{"compound": "LaHCl2", "space_group": "No. 160", "system": "neutral native lanthanum interstitial, 28-site supercell", "method": "DFT-LDA", "total spin magnetic moment of the cell [μ_B]": 3.002, "maximum site-projected spin moment [μ_B]": 0.638}
{"compound": "Y2GeO5", "space_group": "No. 15", "system": "copper replacing germanium, substituted fraction x = 1/4", "method": "r2SCAN meta-GGA", "total spin magnetic moment of the cell [μ_B]": 3, "maximum site-projected spin moment [μ_B]": 1.059}
{"compound": "LiYB4H16", "space_group": "No. 111", "system": "neutral hydrogen vacancy (site 2 of 3), 44-site supercell", "method": "rMS-RPBEl", "total spin magnetic moment of the cell [μ_B]": 1, "maximum site-projected spin moment [μ_B]": 0.299}
{"compound": "CdGaNO", "space_group": "No. 29", "system": "mercury replacing gallium, substituted fraction x = 1/8", "method": "r2SCAN meta-GGA", "total spin magnetic moment of the cell [μ_B]": 1, "maximum site-projected spin moment [μ_B]": 0.470}
{"compound": "Al7P4As2Sb", "space_group": "No. 160", "system": "neutral phosphorus vacancy (site 3 of 4), 56-site supercell", "method": "HSE06 hybrid DFT", "remark": "doubtful", "total spin magnetic moment of the cell [μ_B]": 0.500, "maximum site-projected spin moment [μ_B]": 0.064}
{"compound": "In4Al4PAs7", "space_group": "No. 160", "system": "neutral indium vacancy (site 1 of 4), 48-site supercell", "method": "DFT-LDA", "remark": "doubtful", "total spin magnetic moment of the cell [μ_B]": 0.992}
{"compound": "corundum-type In2O3", "space_group": "No. 167", "system": "rhenium replacing indium, substituted fraction x = 1/16", "method": "DFT-LDA", "remark": "doubtful: the moment doesn't fit the electron count, so bands are partly filled on this k-mesh", "total spin magnetic moment of the cell [μ_B]": 2.939, "maximum site-projected spin moment [μ_B]": 1.354}
{"compound": "delafossite CuGaO2", "space_group": "R-3m", "system": "Pd substituting for Cu, 25% Pd", "method": "AM05", "remark": "doubtful", "total spin magnetic moment of the cell [μ_B]": 0.000, "maximum site-projected spin moment [μ_B]": 0.000}
{"compound": "Heusler MnNi2Sb", "space_group": "No. 225", "system": "neutral antimony vacancy, 32-site supercell", "method": "r2SCAN meta-GGA", "remark": "doubtful", "total spin magnetic moment of the cell [μ_B]": 35.28}
{"compound": "Mg2LaNbN4", "space_group": "Pmn21", "system": "Ba substituting for La, 1 in 4", "method": "PBEsol+U", "total spin magnetic moment of the cell [μ_B]": 0.932, "maximum site-projected spin moment [μ_B]": 0.139}
{"compound": "MgTiF6", "space_group": "No. 148", "system": "bismuth replacing magnesium, substituted fraction x = 1/4", "method": "DFT-LDA", "total spin magnetic moment of the cell [μ_B]": 1, "maximum site-projected spin moment [μ_B]": 0.266}
{"compound": "FrNiBr3", "space_group": "No. 194", "system": "neutral bromine vacancy, 30-site supercell", "method": "r2SCAN meta-GGA", "total spin magnetic moment of the cell [μ_B]": 11, "maximum site-projected spin moment [μ_B]": 1.552}
{"compound": "alpha-BiFeO3", "system": "arsenic replacing oxygen, substituted fraction x = 1/18", "method": "vdW-DF-cx", "total spin magnetic moment of the cell [μ_B]": 1, "maximum site-projected spin moment [μ_B]": 3.605}
{"compound": "Mo2Se3Te", "space_group": "No. 156", "system": "zirconium replacing molybdenum (next to 3 Se and 3 Te), substituted fraction x = 1/8", "method": "r2SCAN+rVV10", "remark": "doubtful: the moment doesn't fit the electron count, so bands are partly filled on this k-mesh", "total spin magnetic moment of the cell [μ_B]": 1.869, "maximum site-projected spin moment [μ_B]": 0.369}
{"compound": "MnPt3O8", "system": "chromium replacing platinum in a sheet, substituted fraction x = 1/9", "method": "LDA+U", "total spin magnetic moment of the cell [μ_B]": 11, "maximum site-projected spin moment [μ_B]": 3.115}
{"compound": "K2NiF4-type Sr2TiO4", "system": "bromine replacing oxygen (next to 1 Ti), substituted fraction x = 1/20", "method": "DFT (PBEsol)", "remark": "doubtful", "total spin magnetic moment of the cell [μ_B]": 0.111, "maximum site-projected spin moment [μ_B]": 0.016}
{"compound": "Cs2As3", "space_group": "Fmmm", "system": "Pb substituting for As (site 2 of 2), 1 in 18", "method": "DFT (PBEsol)", "remark": "doubtful: the moment doesn't fit the electron count, so bands are partly filled on this k-mesh", "total spin magnetic moment of the cell [μ_B]": 0.556, "maximum site-projected spin moment [μ_B]": 0.065}
{"compound": "LaPSe", "space_group": "No. 62", "system": "neutral phosphorus vacancy, 24-site supercell", "method": "DFT-LDA", "remark": "doubtful: the moment doesn't fit the electron count, so bands are partly filled on this k-mesh", "total spin magnetic moment of the cell [μ_B]": 0.868, "maximum site-projected spin moment [μ_B]": 0.088}
{"compound": "KHBr2", "space_group": "No. 194", "system": "neutral native hydrogen interstitial, 32-site supercell", "method": "N12", "remark": "doubtful", "total spin magnetic moment of the cell [μ_B]": 0.000, "maximum site-projected spin moment [μ_B]": 0.000}
{"compound": "RbGaBiH", "space_group": "No. 156", "system": "neutral bismuth vacancy, 36-site supercell", "method": "BEEF-vdW", "remark": "doubtful", "total spin magnetic moment of the cell [μ_B]": 0.499, "maximum site-projected spin moment [μ_B]": 0.033}
{"compound": "Ruddlesden–Popper Sr3Ti2O7", "system": "rubidium replacing strontium (12-fold site), substituted fraction x = 1/6", "method": "r2SCAN meta-GGA", "total spin magnetic moment of the cell [μ_B]": 0.998, "maximum site-projected spin moment [μ_B]": 0.219}
{"compound": "BaCaSn2O6", "space_group": "No. 31", "system": "nitrogen replacing oxygen (site 1 of 4), substituted fraction x = 1/24", "method": "DFT (PBEsol)", "total spin magnetic moment of the cell [μ_B]": 1, "maximum site-projected spin moment [μ_B]": 0.669}
{"compound": "Ba2LaRuO6", "space_group": "No. 2", "system": "nitrogen replacing oxygen (site 3 of 3), substituted fraction x = 1/24", "method": "DFT (PBEsol)", "remark": "not the ground state; doubtful: the moment doesn't fit the electron count, so bands are partly filled on this k-mesh", "total spin magnetic moment of the cell [μ_B]": 8.778, "maximum site-projected spin moment [μ_B]": 1.621}
{"compound": "wolframite-type MgMoO4", "space_group": "P2/c", "system": "Ag substituting for Mo, 25% Ag", "method": "DFT (PBEsol)", "total spin magnetic moment of the cell [μ_B]": 1, "maximum site-projected spin moment [μ_B]": 0.348}
{"compound": "monoclinic WO3", "space_group": "No. 14", "system": "zirconium replacing tungsten (site 2 of 2), substituted fraction x = 1/8", "method": "TASK", "total spin magnetic moment of the cell [μ_B]": 2, "maximum site-projected spin moment [μ_B]": 0.266}
{"compound": "TiSi3O8", "space_group": "No. 47", "system": "neutral silicon vacancy (site 1 of 3), 36-site supercell", "method": "DFT (PBEsol)", "remark": "doubtful: the moment doesn't fit the electron count, so bands are partly filled on this k-mesh", "total spin magnetic moment of the cell [μ_B]": 3.184, "maximum site-projected spin moment [μ_B]": 0.375}
{"compound": "Cs2KMoF6", "space_group": "Fm-3m", "system": "neutral Cs interstitial, 30-atom cell", "method": "r2SCAN meta-GGA", "total spin magnetic moment of the cell [μ_B]": 8, "maximum site-projected spin moment [μ_B]": 1.943}
{"compound": "SrY2Te4", "space_group": "No. 63", "system": "bismuth replacing tellurium (next to 4 Y), substituted fraction x = 1/16", "method": "DFT-LDA", "remark": "doubtful: the moment doesn't fit the electron count, so bands are partly filled on this k-mesh", "total spin magnetic moment of the cell [μ_B]": 0.663, "maximum site-projected spin moment [μ_B]": 0.122}
{"compound": "VSbO5", "space_group": "No. 15", "system": "tin replacing antimony, substituted fraction x = 1/4", "method": "EV93", "total spin magnetic moment of the cell [μ_B]": 0.993, "maximum site-projected spin moment [μ_B]": 0.248}
{"compound": "CuBC4N4", "space_group": "No. 215", "system": "chlorine replacing carbon, substituted fraction x = 1/16", "method": "DFT-LDA", "total spin magnetic moment of the cell [μ_B]": 1, "maximum site-projected spin moment [μ_B]": 0.704}
{"compound": "CoAl2S4", "space_group": "No. 141", "system": "phosphorus replacing sulfur, substituted fraction x = 1/16", "method": "r2SCAN+rVV10", "remark": "not the ground state; doubtful: the moment doesn't fit the electron count, so bands are partly filled on this k-mesh", "total spin magnetic moment of the cell [μ_B]": 11.46, "maximum site-projected spin moment [μ_B]": 2.413}
{"compound": "ZrV2O7", "space_group": "No. 205", "system": "arsenic replacing oxygen (next to 1 V), substituted fraction x = 1/28", "method": "vdW-DF-cx", "total spin magnetic moment of the cell [μ_B]": 1, "maximum site-projected spin moment [μ_B]": 0.718}